{"compound": "Co2Al2Si", "space_group": "P-3m1", "system": "compare: elements", "method": "RPBE", "volume in RPBE [Å³ per atom]": 13.27, "formation energy in RPBE [eV per atom]": -0.497}